First-principles data

tetragonal ZnAg6Mg3 in P4mm was studied in r2SCAN, where its bulk modulus K equals 81 GPa.